r2SCAN molecular dynamics predicts that one impact of a neutral 15 eV Ar atom on Br-Si(100)(2×1) with one Si-Br bond on each dimer atom (incident along the normal, aimed at a point 0.1 Å from the highest atom, which is Br, on a line that passes 0.10 Å from Br 2.1 Å above the top and 0.70 Å from Si at the top, slab at 0 K, depths below the host's highest atom, negative above it) (remark: one trajectory, not a mean) has a substrate kinetic energy E_k at 66 fs of 8.72 eV, a substrate kinetic energy E_k at 107.1 fs of 5.70 eV and a substrate kinetic energy E_k at 527.1 fs of 3.25 eV.
r2SCAN molecular dynamics gives one impact of a neutral 35 eV Ar atom on bare monoclinic HfO2(-111) slab (incident along the normal, aimed at a point 0.1 Å from the middle of the widest gap between the top atoms, on a line that passes 0.30 Å from O 2.0 Å below the top and 1.78 Å from Hf 1.5 Å below the top, slab at 0 K, depths below the host's highest atom, negative above it) (remark: one trajectory, not a mean) a substrate kinetic energy E_k at 200.7 fs of 10.91 eV.
r2SCAN molecular dynamics predicts that one impact of a neutral 8 eV He atom on bare W(100) surface (incidence ⊥ surface, top-layer W 0.81 Å off the incident axis, another W 1.67 Å off it at depth 1.5 Å, slab T = 0 K, depth from the top host atom (+ below, − above)) (remark: one trajectory, not a mean) has a substrate kinetic energy E_k at 0.7 fs of 0.00 eV, a substrate kinetic energy E_k at 4 fs of 0.00 eV, a substrate kinetic energy E_k at 7.3 fs of 0.00 eV, a substrate kinetic energy E_k at 10.7 fs of 0.00 eV, a substrate kinetic energy E_k at 14.6 fs of 0.09 eV and a substrate kinetic energy E_k at 15.3 fs of 0.14 eV.
r2SCAN molecular dynamics predicts that one impact of a neutral 6.8 eV Xe atom on bare Pt(111) (incident at 45° from the normal, on a line that passes 0.70 Å from Pt at the top and 1.57 Å from Pt at the top, slab at 0 K, depths below the host's highest atom, negative above it) (remark: one trajectory, not a mean) has a substrate kinetic energy E_k at 129.4 fs of 0.87 eV, a substrate kinetic energy E_k at 141.4 fs of 1.83 eV, a substrate kinetic energy E_k at 201 fs of 1.41 eV, a substrate kinetic energy E_k at 230.1 fs of 1.09 eV, a substrate kinetic energy E_k at 259.1 fs of 1.08 eV and a substrate kinetic energy E_k at 317.6 fs of 1.41 eV.